DFT results

orthorhombic La3Y2Au3 (Immm) by r2SCAN (remark: metallic, and in good metals electrons carry most of the heat) => K/G 2.75, compressional wave velocity 3.13 km/s, shear sound velocity 1.55 km/s, Debye velocity 1.74 km/s, Debye characteristic temperature 170 K, theoretical minimum κL 0.37 W/m·K